Simulation summary

| Formula | Space group | Case | Theory | Remark | Result |
|---|---|---|---|---|---|
| In4Al3P6As | R3m | Hg substituting for In (site 1 of 4), 1 in 12 | DFT-HSE06 | doubtful: it includes the strain energy of another functional's geometry | substitution energy 1.82 eV |
| (110) C54 TiGe2 surface | - | slab thickness = 4.3 Å | DFT-r2SCAN | - | density of states within about 0.2 eV of the Fermi level 0.440 states/eV per atom |